Computed values

[LDA] InScZnO4 (space group R3m) (remark: doubtful): m_h* (harmonic average over directions) = 1.857 m_0
[r²SCAN] ordered WS1.25Se0.75 (space group Pm, no. 6): m_h* (harmonic average over directions) = 0.669 m_0
[r²SCAN] Te2V2O9 (space group Fdd2, no. 43), (001) in-plane biaxial strain of -1.5% (remark: doubtful): m_h* (harmonic average over directions) = 2.698 m_0
[PBEsol] CaPbAl4Te8 (space group P422) (remark: doubtful): m_h* (harmonic average over directions) = 0.588 m_0
[PBEsol] MgTaNbO6 (space group P-421m, no. 113): m_h* (harmonic average over directions) = 1.890 m_0
[PBEsol] K2Sn2Se5 (space group C2/c, no. 15): m_h* (harmonic average over directions) = 0.869 m_0
[LAK] Hf2TiSiO8 (space group I-4m2, no. 119), +2.4% [110]/[001] shear strain: m_h* (harmonic average over directions) = 4.554 m_0, E(ε) − E(0) = 1.353 meV atom⁻¹, τ_shear = 1.307 GPa
[PBEsol] K3Mo2O7Br (space group P63/mmc): m_h* (harmonic average over directions) = 6.997 m_0
[LDA] ordered CdSe0.2Te0.8 (space group R3m, no. 160): m_h* (harmonic average over directions) = 0.121 m_0
[r²SCAN] ordered Sn0.5Si0.5O2 (space group P-421m, no. 113): m_h* (harmonic average over directions) = 1.544 m_0, modulus of rigidity (Hill average) = 142.3 GPa, Hill-averaged Young's modulus = 358.0 GPa, elastic tensor component C11 = 328.5 GPa, elastic tensor component C12 = 179.0 GPa
[PBE] KLaHf2O6 (space group Amm2, no. 38): m_h* (harmonic average over directions) = 1.348 m_0
[GLLB-SC] ilmenite-type ZnSnO3 (space group R-3, no. 148) (remark: doubtful): m_h* (harmonic average over directions) = 3.581 m_0
[GFN1-xTB (tight binding)] β-Si3N4, [1-100] axis strained by +3.6%, remaining dimensions unchanged: m_h* (harmonic average over directions) = 1.793 m_0, E(ε) − E(0) = 14.30 meV atom⁻¹, applied uniaxial stress (σ > 0 for tension) = 11.07 GPa
[PBE] AlBN2 (space group Pmc21) (remark: doubtful): m_h* (harmonic average over directions) = 0.907 m_0
[LDA] lonsdaleite Si: m_h* (harmonic average over directions) = 0.268 m_0 [measured: Si (phase not stated): hole mass 0.56 m_e (4.2 K)]
[PBE] ScGaO3 (space group R32, no. 155) (remark: doubtful): m_h* (harmonic average over directions) = 1.429 m_0
[r²SCAN] ordered ZnS0.4Te0.6 (space group R3m, no. 160): m_h* (harmonic average over directions) = 0.280 m_0
[BLYP] Cs2MnSnTe4 (space group Fddd, no. 70), [010] axis strained by +3.6%, remaining dimensions unchanged: m_h* (harmonic average over directions) = 0.369 m_0, largest on-site spin moment = 4.573 μB, E(ε) − E(0) = 2.742 meV atom⁻¹, applied uniaxial stress (σ > 0 for tension) = 0.496 GPa
[PBEsol] YIn4N5 (space group C2/m, no. 12): m_h* (harmonic average over directions) = 0.481 m_0, modulus of rigidity (Hill average) = 96.67 GPa, Hill-averaged Young's modulus = 244.5 GPa, ν_H = 0.265, polycrystalline longitudinal sound velocity = 6.163 km s⁻¹
[LDA] chalcopyrite MgGeP2, using the MgSiP2 cell parameters: m_h* (harmonic average over directions) = 0.256 m_0
[r²SCAN] TiSiO4 (space group I41md), on the lattice of GeSiO4: m_h* (harmonic average over directions) = 1.595 m_0
[PBE] CaSnSe2 (space group R-3m, no. 166), (11-20) in-plane biaxial strain of +1.5%: m_h* (harmonic average over directions) = 0.281 m_0, E(ε) − E(0) = 3.400 meV atom⁻¹, average in-plane normal stress (+ tensile, − compressive) = 1.323 GPa
[rev-vdW-DF2] MgGe2O3 (space group P4mm, no. 99): m_h* (harmonic average over directions) = 1.319 m_0
[PBE] YBa2NbO6 (space group P4/mmm, no. 123) (remark: doubtful: the gap is so narrow that the bands may be inverted): m_h* (harmonic average over directions) = 0.729 m_0